Computed values

| compound | symmetry | method | volume [Å³ per atom] |
|---|---|---|---|
| intermetallic Y₃Co₃In | Cmcm | DFT-r2SCAN | 20.3 |
| calcium tin selenide CaSn₂Se₃ | P-3m1 | r2SCAN+rVV10 | 26.9 |
| Y₂Nb₂Ge₂C | I4/mmm | DFT-r2SCAN | 19.5 |
| Zr2B3 | Cmcm | DFT-r2SCAN | 11.6 |